Computed values

Si3GeS4Se4 in P1 was studied in LDA (remark: doubtful: it includes the strain energy of another functional's geometry), where its formation energy from the elements equals -0.48 eV atom⁻¹.
Sc2BiSbO8 in Cmmm was studied in MS1 (remark: doubtful: it includes the strain energy of another functional's geometry), where its formation energy from the elements equals -2.25 eV atom⁻¹.
CsRbSrSe<sub>2</sub>O<sub>8</sub> in R3m was studied in mBEEF (remark: doubtful: it includes the strain energy of another functional's geometry), where its formation energy from the elements equals -1.78 eV atom⁻¹.
Al<sub>4</sub>GaP<sub>2</sub>As<sub>3</sub> in Cm was studied in r2SCAN, where its formation energy from the elements equals -0.63 eV atom⁻¹.
Within PBEsol, La<sub>3</sub>Ag<sub>3</sub>Ga<sub>6</sub>Al<sub>2</sub>In in F222 is found to have a formation energy from the elements of -0.54 eV atom⁻¹.
Within LAK, BaLiBiTe<sub>3</sub> in P2<sub>1</sub>/m (remark: doubtful: it includes the strain energy of another functional's geometry) is found to have a formation energy from the elements of -0.96 eV atom⁻¹.
La<sub>3</sub>Ni<sub>4</sub>In<sub>2</sub> in C2/m was studied in PET-OMat-S (machine-learned potential), where its formation energy from the elements equals -0.39 eV atom⁻¹.
Experiment gives NiMoO4 (C2/m) a formation enthalpy of -251.3 kcal/mol, or -1.816 eV/atom (298 K). alpha-NiMoO4 in C2/m was studied in r2SCAN, where its formation energy from the elements equals -1.84 eV atom⁻¹.